Computed values

Formula, Case, Functional, Remark, Result
cyclopentadiene dehydrogenation (CpH* → (Cp)* + H*) on Pt(111), -, r2SCAN+rVV10//rev-vdW-DF2, not checked against measurements, reaction energy with each species adsorbed separately -0.27 eV
"fluorinated monoclinic ZrO2(-111), with 18.0 F per nm²", "ligand transfer F* + SnCl4 → Cl* + SnFCl3, which hands Cl to a top Zr atom (originally bonded to 5 F and 3 O), 1.33 nm² cell", HSE06-D3(BJ)//r2SCAN+rVV10, "not checked against measurements; the ligand ends on another atom; the starting site has a lower form; the surface is metastable, as it has a lower form", reaction energy from the strongest-bound state located to the separated products 1.40 eV
BF* → B* + F* on Ir(100), -, RPBE//rev-vdW-DF2, not checked against measurements, reaction energy with each species adsorbed separately 1.34 eV
"Ge(111), with one F on each top Ge atom", "etch step (*Ge)GeF3 + F(g) → *Ge• + GeF4(g) (F• breaking the last Ge-Ge back bond; once the site has reacted with 2 F2), 1.25 nm² cell", r2SCAN+rVV10, not checked against measurements; an adsorbed atom starts beneath the surface, reaction energy from the separated reactants to the separated products -3.09 eV
reaction Ti(CH3CH(CH3)O)2* → Ti(CH3CH(CH2)O)(CH3CH(CH3)O)* + H* on Si/Ti-terminated Ti5Si3(0001), -, RPBE//rev-vdW-DF2, this method puts whole depositions too far uphill; the program warned about an electronic state, reaction energy with each species adsorbed separately -1.03 eV
"H2* dissociation to 2 H* on IrAl(110) (Al/Ir termination, 2.9 N(CH3)2/nm² precoverage)", 1.02 nm² cell, rev-vdW-DF2, not checked against measurements, reaction energy with each species adsorbed separately -1.36 eV
step HBr* → Br* + H* on the Si-terminated Mo3Si(110) surface with a Br precoverage of 7.4 nm⁻², 1.35 nm² cell, r2SCAN+rVV10//rev-vdW-DF2, not checked against measurements, reaction energy with each species adsorbed separately -0.17 eV
Si(110) surface with all other surface sites capped by H, "reaction BH3(g) → BH2* + H* (dissociative adsorption) at two top atoms that face each other across a trough (bare Si and bare Si), 1.25 nm² cell", r2SCAN+rVV10, not checked against measurements, ΔE_rxn from the separated reactants to the product -2.18 eV
the reaction AlH(CH3)2* → AlH(CH3)* + CH3* on Al-terminated Al3Ti(110) precovered with 10.0 Cl per nm², 1.4 nm² cell, optB88-vdW//rev-vdW-DF2, this method puts whole depositions too far uphill; the surface itself rearranges; an adsorbed state may be short-lived; the layer rearranges into a lower form than its reference; the layer has a lower arrangement that the search missed; may include a further rebuilding of the surface, reaction energy with each species adsorbed separately 1.04 eV
amorphous phase of Si2N2O, "reaction Si-N + HCl → Si-Cl + H-N of one molecule with one Si-N bond, at one 1.76 Å bond picked as typical, with the attacked Si bonded to 1 O and 3 N, and the leaving N to 3 Si at angles of 134° and 139° to the bond", r2SCAN on r2SCAN+rVV10 geometries, the same calculation in r2SCAN+rVV10 missed its lab check on reaction energies; a learned potential made the glass, "net reaction energy E_rxn (reference: molecule in vacuum and empty glass matrix, negative values favorable) 1.71 eV"
the reaction C2H5* → CH3* + CH2* on Co/Si-terminated CoSi2(110), -, optB88-vdW//rev-vdW-DF2, not checked against measurements, reaction energy with each species adsorbed separately -0.21 eV
"OH-terminated α-cristobalite SiO2(101), 4.9 single SiOH/nm²", "reaction O-SiMe(OMe)2* + O3 → O-Si(OMe)2(OOOMe)* (oxidant's insertion; following O-H* + SiMe(OMe)3 → O-SiMe(OMe)2* + MeOH; the grafted Si is bonded to one O of the surface), 1.63 nm² cell", RPBE//r2SCAN+rVV10, not checked against measurements; other bonds change too, ΔE_rxn from the separated reactants to the product -1.84 eV
AlClF2* → AlClF* + F* on the Al-terminated NiAl(100) surface, -, RPBE//rev-vdW-DF2, this method puts whole depositions too far uphill, reaction energy with each species adsorbed separately -0.06 eV
BH3* + F* → BH2* + HF* on Rh(111) (11.9 F/nm² precoverage), 1.01 nm² cell, r2SCAN+rVV10//rev-vdW-DF2, not checked against measurements; an adsorbed state may be short-lived; the slab's lower magnetic state isn't used, reaction energy with each species adsorbed separately -1.96 eV
the reaction SiHC(CH3)(NCH3)2* → SiC(CH3)(NCH3)2* + H* on Ni(111), -, optB88-vdW//rev-vdW-DF2, not checked against measurements, reaction energy with each species adsorbed separately -0.10 eV
WO2(C2H5)Cl(a) → WO2Cl(a) + C2H5(a) on the tungsten (110) surface, -, RPBE//rev-vdW-DF2, this method puts whole depositions too far uphill, reaction energy with each species adsorbed separately -0.19 eV
H2O* → OH* + H* on Al/Cu-terminated η2-CuAl(001) (axes b < c < a), -, rev-vdW-DF2, not checked against measurements, reaction energy with each species adsorbed separately -0.88 eV
the reaction Si2H6* → SiH3SiH2* + H* on Ru(0001) precovered with 2.5 acac per nm², "1.59 nm² cell, acac: acetylacetonate", rev-vdW-DF2, not checked against measurements; an adsorbate has partly split; an adsorbed state may be short-lived; it may split as it lands, reaction energy with each species adsorbed separately 0.02 eV
adsorbed CH3CHNCH3 → adsorbed CH3CNCH3 + adsorbed H on θ-CuAl2(101) with Al/Cu termination, -, RPBE//rev-vdW-DF2, not checked against measurements, reaction energy with each species adsorbed separately 0.05 eV
otherwise uncovered (110) surface of InAs, "reaction Ga(C2H5)2* → GaC2H5* + H* + C2H4(g) (β-hydride elimination; the group's β H atom goes to a surface In atom that is bonded to its site) at two bonded surface atoms (In-H and As-Ga(C2H5)2), 1.57 nm² cell", RPBE//r2SCAN+rVV10, not checked against measurements, "energy change of reaction, final state = separated products 0.95 eV; reaction energy to the adsorbed products, before desorption 1.06 eV; energy cost of desorbing the gaseous product from the surface -0.11 eV"
hydroxylated monoclinic HfO2(-111) surface bearing 2.3 terminal OH and 2.3 bridging OH per nm², "reaction O-H* + ZrI4 → O-ZrI3* + HI (first ligand exchange), 1.31 nm² cell", HSE06-D3(BJ)//r2SCAN+rVV10, not checked against measurements, "ΔE_rxn (separated reactants → separated products, best site found) -2.46 eV"
"otherwise bare Si0.5Ge0.5(001)-2×1 surface, biaxially strained by −2.0% to match the in-plane lattice of Si", "reaction GaCH3* → Ga* + CH3* (decomposition of an adsorbed fragment; the group's CH3 moves to a surface Ge atom that is two bonds from its site) bridging the two atoms of one dimer (Si and Si), 2.36 nm² cell", HSE06-D3(BJ)//r2SCAN+rVV10, not checked against measurements; one random arrangement of the alloy; the initial surface has a lower form; the surface rearranged as it relaxed, reaction energy ΔE -0.87 eV; ΔE_r to the product at the lowest-energy site found -1.16 eV
Al(CH3)2* → Al(CH3)* + CH3* on the Al/Rh-terminated RhAl(110) surface with 9.9 preadsorbed Al atoms/nm², 1.01 nm² cell, r2SCAN+rVV10//rev-vdW-DF2, this method puts whole depositions too far uphill, reaction energy with each species adsorbed separately -1.06 eV
fluorinated α-Al2O3 (0001) surface with an F coverage of 15.3 nm⁻², "ligand transfer F* + AlCl(CH3)2 → CH3* + AlFCl(CH3), which hands CH3 to a top Al atom (originally bonded to 3 O and 3 F; already with 1 CH3 in place of as many F), 1.37 nm² cell", RPBE//r2SCAN+rVV10, not checked against measurements; a surface atom is also pulled from its site; other bonds change too, "reaction energy to the adsorbed products, referenced to the separated reactants, excluding desorption 0.41 eV"